GW (G₀W₀@PBEsol) gives half-Heusler TiCoSb [F-43m] (biaxial ε∥ = -2%, (111) plane) a calculated lowest direct bandgap of 2.118 eV.
rev-vdW-DF2 predicts that ordered W0.25Mo0.75O3 [Pm] (biaxial ε∥ = +2%, (001) plane) has a calculated lowest direct bandgap of 2.504 eV.
GW (G₀W₀@PBEsol) gives ordered Sn0.25Si0.75C [P3m1] (biaxial ε∥ = +1.5%, (0001) plane) a calculated lowest direct bandgap of 3.445 eV.
GW (G₀W₀@PBE) predicts that ordered OsGe0.25Si0.75 [R3] has a calculated lowest direct bandgap of 0.844 eV.